ZnSe (F-43m) with N on 3.12% of the Se sites (6.9×10²⁰ cm⁻³), periodic array of neutral dopants, at the undoped r2SCAN lattice, no spin-orbit coupling; TASK on r²SCAN geometries (remark: not checked against measurements); Fermi level below the valence band edge (undoped host with as many holes in jellium): 0.145 eV
bare Ni(111) substrate, ordered monolayer of the phosphonic acid C11H25O4P (R-PO(OH)2 → RPO3H* + ½ H2, R = 11-hydroxyundecyl), molecules packed at 3.85 per nm², 1 to a cell; optB88-vdW on rev-vdW-DF2 geometries (remark: this kind of calculation missed its lab check; such changes were mostly too negative; noisy by about 0.05 eV); change in work function on coating: -1.62 eV
MgO (No. 225), point defect Pb_Mg, total magnetization (μB): 1 for q = +1, 0 for q = 0; DFT (r2SCAN) (remark: such barriers missed their lab check, and real ones can be far lower); classical capture barrier from the configuration-coordinate curves (electron capture at charge +1): 0.99 eV; Marcus capture barrier (electron capture at charge +1): 1.08 eV; classical capture barrier from the configuration-coordinate curves (hole capture at charge 0): 0.43 eV; Marcus capture barrier (hole capture at charge 0): 0.34 eV
c-Si, Oᵢ–S_Si, total magnetic moment 1 μB for q = +1 and 0 μB for q = 0, metastable configuration at q = 0; DFT (r2SCAN) (remark: such energies were too low in their lab check); vertical emission energy if radiative (electron capture at charge +1): 0.07 eV; vertical photoionization energy (electron release from charge 0): 0.17 eV; vertical emission energy if radiative (hole capture at charge 0): 0.60 eV; vertical photoionization energy (hole release from charge +1): 0.71 eV